Simulation summary

r²SCAN predicts that hexagonal LaCuGe [P6₃/mmc, hexagonal] has an absorption of a small sphere in water (400 to 700 nm) of 15 μm²/μm³ and an absorption of a small sphere in water (700 to 1350 nm) of 5.0 μm²/μm³.